Calculated properties

* La2CdTe4 (space group Fd-3m): r2SCAN+rVV10 bulk modulus 42 GPa
* HfCuGa (space group P-6m2): PBE bulk modulus 127 GPa
* orthorhombic B2 Ni2 W1 (space group Cmmm, orthorhombic): r²SCAN bulk modulus 298 GPa
* orthorhombic C1 Lu1 P1 Ru2 (space group Cmcm, orthorhombic): r²SCAN bulk modulus 210 GPa